| crystal | space group | case | method | surface formation energy [J m-2] |
|---|---|---|---|---|
| trigonal Mg2SSe | P3m1, No. 156 | (11-20)-oriented surface, 4.1 Å thin film | DFT-PBE | 0.40 |
| orthorhombic Ni3Sn | Pmmn, No. 59 | (1 0 0)-oriented surface, 8.4 Å thin film | PET-OMAD-S (machine-learned potential) | 1.56 |